First-principles data

[r2SCAN+rVV10 shifted to the HSE06 gap] SbCl5 [P63/mmc]: static refractive index n(0) = 1.80, optical dielectric constant = 3.23, n at 589 nm = 1.85, long-wavelength Δn = 0.059, birefringence at 589 nm = 0.071, Abbe's number = 20
[r2SCAN shifted to the HSE06 gap] Sr4TiRuO8 [Cmmm]: static refractive index n(0) = 2.13, optical dielectric constant = 4.54, n at 589 nm = 2.22, long-wavelength Δn = 0.024, birefringence at 589 nm = 0.025, optical absorption edge at 1 μm⁻¹ (direct transitions only) = 3.05 eV
[r2SCAN+rVV10 shifted to the HSE06 gap] Cm2SBr4 [C2/c]: static refractive index n(0) = 2.20, optical dielectric constant = 4.84, n at 589 nm = 2.27, long-wavelength Δn = 0.053, birefringence at 589 nm = 0.060, Abbe's number = 23
[r2SCAN+rVV10 shifted to the HSE06 gap] C24H27N3O8SZn [P1]: static refractive index n(0) = 1.78, optical dielectric constant = 3.17, n at 589 nm = 1.85, long-wavelength Δn = 0.367, birefringence at 589 nm = 0.480, Abbe's number = 13